Computed values

[ωB97M-V/C-PCM//B3LYP-D4] aqueous Si(OH)3-SiH3 + H2O reaction assisted by NH3 (Si–Si cleavage in a cluster model of silicon), plus 3 explicit H2O, etchant conc. 1 M, proceeding associatively (remark: this method missed its lab check): reactant-complex free energy at 25 °C, referenced to the free reactants = 17.3 kJ mol⁻¹, G(TS1) − G(separated reactants) for Si–O formation at 25 °C = 66.8 kJ mol⁻¹, Gibbs energy change from the separated reactants to the first intermediate (adduct) at 25 °C = 49.8 kJ mol⁻¹, free energy of the second transition state (Si–Si bond breaking) with respect to the isolated reactants at 25 °C = 50.8 kJ mol⁻¹, ΔG of the second intermediate vs. separated reactants (bond broken, new group bound to the center, 25 °C) = 19.6 kJ mol⁻¹, Gibbs free energy of TS3 (H transfer) relative to the separated reactants at 25 °C = 27.1 kJ mol⁻¹
[PBE0-D3(BJ) on r2SCAN+rVV10 geometries] organosilicate glass (SiCOH) with 25% of its bridges as Si-CH2-Si (Si32C16O48H32 model), one triplet O2 molecule (remark: not checked against measurements; the glass is a bond-switching model; the search can miss sites where the gas takes an electron or reacts): E(host + gas) − E(host) − E(free gas) at the most stable site (median of 5 cells) = -0.22 eV
[GGA-PBEsol] polar orthorhombic ZrO2 (space group 29) with cation-site Ca at 3.12% and compensating O vacancies on 1.56% of the O sublattice, (001) thin film under +1% biaxial strain, one quasirandom Zr31CaO63 supercell (remark: not checked against measurements): mean static dielectric constant at fixed strain = 27.5, ε_zz^S (static, z along the film normal) = 29.2, one third of the trace of the optical dielectric tensor = 5.43, ε_a at fixed strain (static, long axis) = 23.3, clamped static relative permittivity along b = 30.1, static dielectric constant along the polar c axis at fixed strain = 29.2
[ωB97M-V/SMD//B3LYP-D4] the aqueous cleavage of the Si-N bond of Si(NH2)3-NHSiH3 (a cluster model of silicon nitride) by NH2OH (by its O), 3 further explicit waters, etchant at 1 mol/L, associative path (remark: this method missed its lab check): reactant complex (RC) electronic energy relative to infinitely separated reactants = -47.5 kJ mol⁻¹, relative electronic energy of TS1 (Si–O formation and H transfer, separated reactants set to zero) = 13.0 kJ mol⁻¹, ΔE_el (separated reactants → INT1 adduct) = -66.5 kJ mol⁻¹, electronic energy of the second transition state (hydrogen transfer) with respect to the isolated reactants = -14.1 kJ mol⁻¹, E_el(INT2, adduct) − E_el(separated reactants) = -13.9 kJ mol⁻¹, electronic energy at the third saddle point (breaking Si···N bond, transfer of H) with the separated reactants taken as zero = 2.2 kJ mol⁻¹
[r²SCAN] polar orthorhombic (Pca21) ZrO2 with Sc on 6.25% of the cation sites and Mo on 3.12% of the cation sites, stress-free, one quasi-random Zr29Sc2MoO64 cell, single domain, axis 1 the long one and 3 along the polarization as counted from fluorite (remark: not checked against measurements): e33 = -2.04 C m⁻², e31 = -3.08 C m⁻², e32 = -2.48 C m⁻², e15 = -0.42 C m⁻², e24 = 0.68 C m⁻²
[CCSD(T)//ωB97X-D3(BJ)] formation of the loosely bound complex AlCl2(PH3)⁻ and a free Cl atom by DEA to AlCl3(PH3) in the gas phase (remark: not checked against measurements): thermodynamic energy threshold E_thr at 0 K = 3.22 eV
[HSE06-D3(BJ)//r2SCAN+rVV10 with a ωB97M-V cluster correction] α-cristobalite SiO2(101) with 4.9 single silanols per nm², etch step (*NH)(*O)2SiF + HF(g) + NH3(g) → (*NH)(*O)SiF2 + *OH + NH3(g) (HF breaking the Si-O back bond, with NH3 as the proton's relay; NH in place of one of the site's O neighbours), 1.63 nm² cell (remark: not checked against measurements): net energy change from isolated reactants to isolated products = 0.23 eV, relative energy of the adsorbed product state (separated reactants = 0) = -0.31 eV
[rev-vdW-DF2] surface reaction SiFI* → SiF* + I* on the Si-terminated PtSi(011) surface (axes b < a < c) (remark: this method missed its lab check): activation barrier relative to the adsorbed reactant = 0.06 eV
[optB88-vdW//rev-vdW-DF2] RhCl(PF3)2 adsorbed on Rh(111) already carrying 6.4 CH3 adsorbates per square nanometre, 1.57 nm² of surface per periodic cell (remark: the same calculation in rev-vdW-DF2 missed its lab check on clean surfaces): adsorption energy (negative values indicate binding) = -3.12 eV
[HSE] ferroelectric orthorhombic HfO2, strontium at the hafnium position, most favourable atomic arrangement for each defect charge (remark: not checked against measurements): E_f(strained) − E_f(unstrained) for q = -2 at E_F = E_VBM, hydrostatic ΔV/V_0 = -1.5% = 316 meV, E_f(strained) − E_f(unstrained) for q = -2 at E_F = E_VBM, hydrostatic ΔV/V_0 = +1.5% = -298 meV, strain-induced shift in formation energy under -2% in-plane biaxial strain on (001), q = -2, E_F = E_VBM = 488 meV, strain-induced shift in formation energy under +2% in-plane biaxial strain on (001), q = -2, E_F = E_VBM = -498 meV, change in defect formation energy at -1% strain under uniaxial stress along [100], charge state -2, Fermi level at the VBM = 37 meV, change in defect formation energy at +1% strain under uniaxial stress along [100], charge state -2, Fermi level at the VBM = -34 meV
[B2GP-PLYP-D3(BJ)//ωB97X-D3(BJ)] the gas-phase dissociative ionization e⁻ + Rh(PF3) → Rh⁺ + PF3 + 2 e⁻ (remark: not checked against measurements; an atom's spin-orbit lowering may be too small): thermodynamic energy threshold E_thr at 0 K = 9.78 eV
[r2SCAN+rVV10] clean (111) surface of iridium, surface Ir atom (bonded to H and 9 Ir; level with the adsorbate-free surface's top heavy atom; one of 4 alike) beside reacted SiH3(NiPr2) (split into C6H14NSi (on Ir) and 3 × H (on Ir)), adsorbed at an areal density of 0.98/nm² (remark: other products may be lower): Ir–H bond length = 1.93 Å, min. Ir-Ir bond distance = 2.64 Å, Ir-Ir bond length (max) = 2.78 Å
[transition-state theory on HSE06-D3(BJ)//r2SCAN+rVV10] clean germanium (100) surface with buckled Ge-Ge dimers and p(2×2) periodicity, etch step (*Ge)2(*GeF)GeF → (*Ge)2GeF2 + *Ge (F moving from its neighbour; once the site has reacted with 1 F2), simulation cell with a 1.28 nm² cross-section parallel to the surface (remark: r2SCAN+rVV10 missed its lab check on barriers): base-10 logarithm of the rate constant over the barrier, in s⁻¹, at 25 °C = -12.3, base-10 logarithm of the rate constant over the barrier, in s⁻¹, at 250 °C = -1.5, base-10 logarithm of the rate constant over the barrier, in s⁻¹, at 600 °C = 4.3
[r2SCAN+rVV10//rev-vdW-DF2] w-AlN (remark: not checked against measurements): enthalpy of formation at 298 K from solid Al and N2 gas at 1 bar (harmonic approximation) = -1.662 eV/atom
[LAK on r2SCAN geometries] ZnO:B (P63mc, [B] = 2.6×10²¹ cm⁻³, 6.25% of Zn sites), regularly spaced neutral dopants, constrained to the pristine r2SCAN cell, no SO coupling (remark: not checked against measurements): E_F relative to the CB edge (undoped host, equal number of excess electrons, jellium countercharge) = 1.746 eV
[HSE] Ti_Zn + H near the interface of amorphous Al2O3 on amorphous InGaZn4O7, 2.3 Å from interface 1 on the amorphous InGaZn4O7 side (remark: one site in one model; shallow levels aren't counted; includes a wider rearrangement of the stack): stable charge state across the a-InGaZn4O7 band gap = 3 e